Calculated properties

Calculations on OsAl [Pm-3m] with r²SCAN yield a mean Bader charge on osmium atoms of -2.25 e and a mean Bader charge on aluminum atoms of 2.25 e. Calculations on CaNiTi$_2$O$_6$ [C2/c] with r²SCAN+U yield a mean Bader charge on calcium atoms of 1.66 e, a mean Bader charge on nickel atoms of 1.33 e, a mean Bader charge on titanium atoms of 2.30 e and a mean Bader charge on oxygen atoms of -1.27 e. Calculations on Ba3AsN [Pnma] with r²SCAN+rVV10 yield a mean Bader charge on barium atoms of 1.25 e, a mean Bader charge on arsenic atoms of -1.88 e and a mean Bader charge on nitrogen atoms of -1.88 e. With r²SCAN, we obtain for Pd$_2$Au$_2$Zn$_7$ [C2/m] a mean Bader charge on palladium atoms of -0.56 e, a mean Bader charge on gold atoms of -0.66 e and a mean Bader charge on zinc atoms of 0.35 e. Calculations on YZn$_2$ [Fd-3m] with r²SCAN yield a mean Bader charge on yttrium atoms of 1.45 e and a mean Bader charge on zinc atoms of -0.73 e. Calculations on Pd$_2$Cu$_5$Au$_5$ [C2/m] with r²SCAN yield a mean Bader charge on palladium atoms of -0.14 e, a mean Bader charge on copper atoms of 0.30 e and a mean Bader charge on gold atoms of -0.25 e. With r²SCAN, we obtain for MnFe$_3$ [I4/mmm] a mean Bader charge on manganese atoms of 0.26 e and a mean Bader charge on iron atoms of -0.09 e. With r²SCAN, we obtain for Sr$_6$Sn$_2$N [Fm-3m] a mean Bader charge on strontium atoms of 1.24 e, a mean Bader charge on tin atoms of -2.51 e and a mean Bader charge on nitrogen atoms of -1.99 e. With r²SCAN, we obtain for Ni2AuAl2 [P4/mbm] a mean Bader charge on nickel atoms of -1.55 e, a mean Bader charge on gold atoms of -0.72 e and a mean Bader charge on aluminum atoms of 1.92 e. With r²SCAN, we obtain for HfTi$_2$C [Cmmm] a mean Bader charge on hafnium atoms of 0.63 e, a mean Bader charge on titanium atoms of 0.82 e and a mean Bader charge on carbon atoms of -2.27 e. With r²SCAN, we obtain for YPd$_4$P$_2$ [Pnma] a mean Bader charge on yttrium atoms of 1.85 e, a mean Bader charge on palladium atoms of -0.27 e and a mean Bader charge on phosphorus atoms of -0.38 e. Calculations on CsSr$_2$UO$_5$ [Immm] with r²SCAN+U yield a mean Bader charge on cesium atoms of 0.81 e, a mean Bader charge on strontium atoms of 1.60 e, a mean Bader charge on uranium atoms of 2.73 e and a mean Bader charge on oxygen atoms of -1.35 e. Calculations on Pt$_3$IrTe$_8$ [C2/m] with r²SCAN+rVV10 yield a mean Bader charge on platinum atoms of -0.46 e, a mean Bader charge on iridium atoms of -0.39 e and a mean Bader charge on tellurium atoms of 0.22 e. Calculations on MnNi2 [I41/amd] with r²SCAN yield a mean Bader charge on manganese atoms of 0.61 e and a mean Bader charge on nickel atoms of -0.30 e. With r²SCAN+rVV10, we obtain for MgIn$_2$Po$_4$ [I-42m] a mean Bader charge on magnesium atoms of 1.54 e, a mean Bader charge on indium atoms of 0.64 e and a mean Bader charge on polonium atoms of -0.71 e. With r²SCAN, we obtain for Y$_2$ScP$_3$ [P-3m1] a mean Bader charge on yttrium atoms of 1.84 e, a mean Bader charge on scandium atoms of 1.74 e and a mean Bader charge on phosphorus atoms of -1.81 e. Calculations on Pd$_2$Au [I4/mmm] with r²SCAN yield a mean Bader charge on palladium atoms of 0.04 e and a mean Bader charge on gold atoms of -0.08 e. Calculations on TiNb$_2$Te$_2$Se$_4$ [Cm] with r²SCAN+rVV10 yield a mean Bader charge on titanium atoms of 1.41 e, a mean Bader charge on niobium atoms of 1.55 e, a mean Bader charge on tellurium atoms of -0.67 e and a mean Bader charge on selenium atoms of -0.79 e. With r²SCAN, we obtain for Li$_4$AlIrO$_6$ [C2] a mean Bader charge on lithium atoms of 0.90 e, a mean Bader charge on aluminum atoms of 2.58 e, a mean Bader charge on iridium atoms of 1.96 e and a mean Bader charge on oxygen atoms of -1.36 e. Calculations on Sc$_5$Al$_2$Bi [I4/mcm] with r²SCAN yield a mean Bader charge on scandium atoms of 1.20 e, a mean Bader charge on aluminum atoms of -2.02 e and a mean Bader charge on bismuth atoms of -1.98 e. Calculations on Mg$_3$Au$_4$In$_7$ [C2/m] with r²SCAN yield a mean Bader charge on magnesium atoms of 1.55 e, a mean Bader charge on gold atoms of -1.39 e and a mean Bader charge on indium atoms of 0.13 e. With r²SCAN, we obtain for Sc$_2$VB$_6$ [P6/mmm] a mean Bader charge on scandium atoms of 1.58 e, a mean Bader charge on vanadium atoms of 1.28 e and a mean Bader charge on boron atoms of -0.74 e. With r²SCAN+rVV10, we obtain for C$_{20}$H$_{16}$F$_8$I$_4$O$_4$ [P-1] a mean Bader charge on carbon atoms of 0.41 e, a mean Bader charge on hydrogen atoms of 0.04 e, a mean Bader charge on oxygen atoms of -1.13 e, a mean Bader charge on iodine atoms of 0.28 e and a mean Bader charge on fluorine atoms of -0.68 e. With r²SCAN+rVV10, we obtain for C$_{12}$H$_9$I$_2$N$_3$Pb [Cc] a mean Bader charge on lead atoms of 1.13 e, a mean Bader charge on carbon atoms of 0.22 e, a mean Bader charge on nitrogen atoms of -1.33 e, a mean Bader charge on hydrogen atoms of 0.16 e and a mean Bader charge on iodine atoms of -0.60 e. With r²SCAN, we obtain for scheelite-type rubidium perrhenate a mean Bader charge on rubidium atoms of 0.91 e, a mean Bader charge on rhenium atoms of 2.94 e and a mean Bader charge on oxygen atoms of -0.96 e. Calculations on NiRhBO5 [P-1] with r²SCAN+U yield a mean Bader charge on nickel atoms of 1.40 e, a mean Bader charge on rhodium atoms of 1.79 e, a mean Bader charge on boron atoms of 2.42 e and a mean Bader charge on oxygen atoms of -1.12 e. Calculations on Lu2Si2O7 [P-1] with r²SCAN yield a mean Bader charge on lutetium atoms of 2.29 e, a mean Bader charge on silicon atoms of 3.32 e and a mean Bader charge on oxygen atoms of -1.60 e. With r²SCAN, we obtain for LaBTeO5 [Pbca] a mean Bader charge on lanthanum atoms of 2.28 e, a mean Bader charge on boron atoms of 2.41 e, a mean Bader charge on tellurium atoms of 2.41 e and a mean Bader charge on oxygen atoms of -1.42 e. With r²SCAN, we obtain for TiNi$_5$Al$_2$ [I4/mmm] a mean Bader charge on titanium atoms of 1.46 e, a mean Bader charge on nickel atoms of -1.04 e and a mean Bader charge on aluminum atoms of 1.87 e. Calculations on C$_{16}$H$_{18}$ClNO [P-1] with r²SCAN+rVV10 yield a mean Bader charge on carbon atoms of 0.12 e, a mean Bader charge on hydrogen atoms of 0.05 e, a mean Bader charge on oxygen atoms of -1.26 e, a mean Bader charge on nitrogen atoms of -1.26 e and a mean Bader charge on chlorine atoms of -0.25 e. With r²SCAN, we obtain for K3IrO4 [I4/mmm] a mean Bader charge on potassium atoms of 0.85 e, a mean Bader charge on iridium atoms of 1.62 e and a mean Bader charge on oxygen atoms of -1.04 e. Calculations on LaYZnGa [F-43m] with r²SCAN yield a mean Bader charge on lanthanum atoms of 1.15 e, a mean Bader charge on yttrium atoms of 1.48 e, a mean Bader charge on zinc atoms of -1.06 e and a mean Bader charge on gallium atoms of -1.57 e.